Calculations on Se on Si's site next to Se on Si's site in diamond cubic Si [Fd-3m] (net spin 0 μB at charge +2 and 1 μB at charge +1) with HSE06 yield a configuration coordinate displacement ΔQ for the +2/+1 transition of 0.61 amu^½ Å and a maximum ionic displacement between the +2 and +1 charge states of 0.03 angstrom.
With r2SCAN, we obtain for a Ga atom (bonded to 5 O at 1.88 to 2.04 Å) in amorphous In-Ga-Zn oxide (In:Ga:Zn = 1:2:1) (defect-free, quenched sample 2) (remark: such values missed their lab check; a learned potential made the glass) a ⁷¹Ga QCC (C_Q) of 7.6 MHz and an EFG tensor asymmetry of 0.36.